1. uncovered Cu(111) compared with a SiOCH surrogate, methylated amorphous SiO₂ carrying 2.8 Si-bound CH₃ and 1.4 OH per nm², initial uptake of bis(ethylcyclopentadienyl)ruthenium after the inhibitor (dimethylamino)dimethyl(3,3,3-trifluoropropyl)silane (100 Pa; a full layer wherever it stays), precursor partial pressure 10 Pa: transition-state theory on r2SCAN+rVV10 (no better than guessing on published processes) (remark: this method missed its lab check on sticking probabilities; first steps on ideal surfaces, not a film's selectivity; one patch of a glass that a learned potential made; the slab may have a lower form; this approach missed its lab check on selectivity; uptake on Cu(111) may be too high; uptake on SiOCH may be too high) log10 of the uptake rate on Cu(111) over that on SiOCH (250 °C) 20.8, log10 of the uptake rate on Cu(111) over that on SiOCH (350 °C) 17.1